crystal  symmetry  system  method  remark  result
lanthanum titanium nickel germanide LaTiNi2Ge2  #164  +3% biaxial strain in the (0001) plane, other dimensions held  AM05  -  density of states within about 0.2 eV of the Fermi level 0.724 states/eV per atom
intermetallic V5Ru3  #123  -  r²SCAN  -  density of states within about 0.2 eV of the Fermi level 1.042 states/eV per atom; shear modulus (Hill average) 100.3 GPa; Young's modulus (Hill average) 266.2 GPa; elastic constant C11 396.2 GPa; elastic constant C12 210.5 GPa; elastic constant C13 168.2 GPa
SrAlBr6  Fm-3m  -  rSCAN  -  density of states within about 0.2 eV of the Fermi level 1.139 states/eV per atom
IrNiCu2  C2/m  +2% biaxial strain in the (100) plane  HSE12s+SOC  -  density of states within about 0.2 eV of the Fermi level 0.372 states/eV per atom; mean Fermi velocity 5.068 10⁵ m/s
sodium ruthenium oxide NaRuO3  #11  -  TASK  -  density of states within about 0.2 eV of the Fermi level 0.344 states/eV per atom; spin polarisation near the Fermi level 99.98 %; largest spin moment on one atom 0.625 μB
B20 CrGe  -  -  r²SCAN  -  density of states within about 0.2 eV of the Fermi level 0.530 states/eV per atom; spin polarisation near the Fermi level -41.82 %; largest spin moment on one atom 2.096 μB
orthorhombic NiGe  Pnma  +0.75% shear strain between [010] and [100]  OFR2  -  density of states within about 0.2 eV of the Fermi level 0.319 states/eV per atom
Ca2MgNi4Al3  P-4m2  +1.6% uniaxial strain along [001]  v2-sregTM  doubtful  density of states within about 0.2 eV of the Fermi level 0.616 states/eV per atom
intermetallic Li4Zn3  #139  on the lattice of Ag4Zn3  LDA  -  density of states within about 0.2 eV of the Fermi level 0.328 states/eV per atom
intermetallic MgCd3Ga5  #42  +2.4% shear strain between [100] and [001]  r²SCAN+D3(BJ)  -  density of states within about 0.2 eV of the Fermi level 0.346 states/eV per atom
yttrium cobalt nickel silicide Y2CoNi4Si3  #115  +2% uniaxial strain along [100]  LDA  -  density of states within about 0.2 eV of the Fermi level 0.862 states/eV per atom; spin polarisation near the Fermi level -20.66 %; largest spin moment on one atom 1.370 μB
iron yttrium oxide Fe2YO  #74  -  GGA-PBEsol  -  density of states within about 0.2 eV of the Fermi level 0.542 states/eV per atom; spin polarisation near the Fermi level -43.55 %; largest spin moment on one atom 0.980 μB